Simulation summary

tetragonal LiCa$_{2}$C$_{3}$H (P4/mbm), (201) face, half a layer of H termination above C by r2SCAN meta-GGA => vertical relaxation of surface hydrogen (negative towards the centre of the slab) -0.20 Å
hexagonal strontium monoaluminate (SrAl$_{2}$O$_{4}$) (P6$_{3}$), (10-10) face, 2 O termination above O by r2SCAN meta-GGA => vertical relaxation of surface oxygen (negative towards the centre of the slab) -0.29 Å